BiHBr$_{2}$ [P6$_{3}$/mmc] | HSE06+D3 | minimum optical phonon frequency ω$_{min}$ at the Γ point (imaginary modes negative): -98.15 1/cm
titanium nickel silicide (TiNi$_{2}$Si$_{2}$) [Fmmm] | HISS | theoretical band gap: 0.0 eV
Sr₄BeCdP₂As₂ [Pm] | optB88-vdW | CBM effective mass: 0.13 mₑ
Ag2CuGaF6 [C2/m] | r2SCAN+SOC | volume: 14 Å³ per atom
Ti-Mo-Cu compound TiMoCu [P4/nmm] | AM05 | average DOS within approximately ±0.2 eV of the Fermi level: 0.541 states/eV per atom
SeOCl$_{2}$ [P2$_{1}$/m] | r2SCAN+D3(BJ) | minimum optical phonon frequency ω$_{min}$ at the Γ point (imaginary modes negative): 35.83 1/cm
1T-PtSe2 [P-3m1], +1% uniaxial strain along [11-20] | rVV10 | minimum optical phonon frequency ω$_{min}$ at the Γ point (imaginary modes negative): 148.0 1/cm
K-Ga-Sn compound KGaSn [P6$_{3}$/mmc] | HSE06 | theoretical band gap: 0.5 eV
Pt2AgZn [P4/mmm] | BLYP (remark: doubtful) | ⟨v$_{F}$⟩: 9.069 10⁵ m/s
Ta-Nb-Co compound TaNbCo$_{6}$ [P4/mmm] | HSE06 | theoretical band gap: 0.0 eV
Ta-Nb-W compound Ta$_{4}$NbW [C2/m], biaxial ε$_{∥}$ = +0.8%, (010) plane | PET-OMAD-S (machine-learned potential) (remark: without LO-TO splitting) | ω$_{max}$(Γ): 198 1/cm
GeC [P42/mnm] | r²SCAN | theoretical minimum vertical band gap: 2.630 eV